{"compound": "elementary step *SiI2CH3 → *SiICH3 + *I over Sc/Si-terminated ScSi(010) (lattice parameters ordered c < a < b)", "method": "optB88-vdW//rev-vdW-DF2", "remark": "the same calculation in rev-vdW-DF2 missed its lab check; further bonds break past the saddle; the top lies below the separated reactants or products", "activation barrier relative to the adsorbed reactant [eV]": 0.05}
{"compound": "luzonite Ga0.75Al0.25As", "space_group": "No. 215", "system": "interstitial O atom, ordered alloy, chemical potentials referenced to the elemental phases", "method": "r²SCAN with HSE06 band edges", "remark": "a lower state may be missing; not checked against measurements", "formation energy with the Fermi level at midgap [eV]": -1.56, "most stable charge state with the Fermi level at midgap [e]": 0.00}
{"compound": "an adlayer of atomic N on Al/Ru-terminated RuAl(110)", "system": "1.01 nm² cell", "method": "optB88-vdW//rev-vdW-DF2", "remark": "not checked against measurements; lies above a mixture of thinner and denser layers in rev-vdW-DF2", "E_f per adsorbate at 8.9 nm⁻² (average, referenced to N2(g)) [eV]": -0.30, "E_f per adsorbate at 9.9 nm⁻² (average, referenced to N2(g)) [eV]": -0.12}
{"compound": "NbC", "space_group": "Fm-3m", "system": "Os migration by the interstitial mechanism", "method": "RPBE on r²SCAN geometries", "remark": "not checked against measurements; the ideal crystal is unstable in this method", "migration energy for three-dimensional diffusion [eV]": 1.23, "highest saddle-point energy along the Os diffusion path relative to bulk Os [eV]": 9.78}